r²SCAN run on Mn3Ga in I4/mmm, (112) surface finished: E_surf = 1.39 J/m^2
r²SCAN+rVV10 run on ThWSn2 in Pnma, (011) surface finished: E_surf = 1.10 J/m^2
r²SCAN+rVV10 run on CuAlSiTe4(1 0 1) slab in I-4 (remark: may be polar) finished: E_surf = 0.61 J/m^2
r²SCAN run on MnNi7As2(1 0 1) slab in I4/mmm finished: E_surf = 1.63 J/m^2
r²SCAN run on Zr3As(1 2 0) slab in P42/n finished: E_surf = 1.76 J/m^2
RPBE run on In5Sn6 in C2/m, (010) surface finished: E_surf = 0.23 J/m^2
r²SCAN run on Hf4NiRh(3 3 1) slab in F-43m, spin-paired calculation finished: E_surf = 2.09 J/m^2
r²SCAN run on Hf2TcGa2(2 1 0) slab in P4/mbm finished: E_surf = 2.20 J/m^2
r²SCAN+rVV10 run on ordered AgTe0.5S1.5(1 3 0) slab in Cc (remark: perhaps lowered by a distortion) finished: E_surf = 0.48 J/m^2
r²SCAN run on CaPt2Ge2(1 0 3) slab in P4/nmm finished: E_surf = 0.92 J/m^2
r²SCAN+rVV10 run on NiAs-type CoAs(21-30) slab finished: E_surf = 1.60 J/m^2
r²SCAN+rVV10 run on HfTaN2 in P4/mmm, (210) surface finished: E_surf = 2.15 J/m^2
r²SCAN+rVV10 run on FeIn3(1 1 2) slab in P42/mnm finished: E_surf = 0.97 J/m^2
r²SCAN+rVV10 run on SrRh4Bi12(3 0 1) slab in Im-3 finished: E_surf = 0.89 J/m^2
r²SCAN run on Y2Ni15Cu2(11-20) slab in R-3m finished: E_surf = 2.06 J/m^2
r²SCAN run on TiMoN2(10-11) slab in P63/mmc finished: E_surf = 2.30 J/m^2
r²SCAN run on ordered ZnTe0.5S0.5(1 0 2) slab in I-42d finished: E_surf = 0.38 J/m^2
r²SCAN run on HfSn15O32(0 1 1) slab in Fmmm finished: E_surf = 1.47 J/m^2
r²SCAN run on CaLaAl(10-10) slab in P63/mmc finished: E_surf = 0.93 J/m^2
GGA-PBEsol run on Ti2Si(1 1 1) slab in I4/mcm finished: E_surf = 2.53 J/m^2
r²SCAN run on Mn5Sn7 in I4mm, (100) surface finished: E_surf = 0.74 J/m^2
r²SCAN run on Y5AuTe4(1 1 0) slab in I4/m finished: E_surf = 0.58 J/m^2
r²SCAN+rVV10 run on CaCdSi2P4(1 1 0) slab in I-4 finished: E_surf = 0.88 J/m^2
r²SCAN run on Ti3Mn2Rh in P4/mmm, (213) surface finished: E_surf = 2.38 J/m^2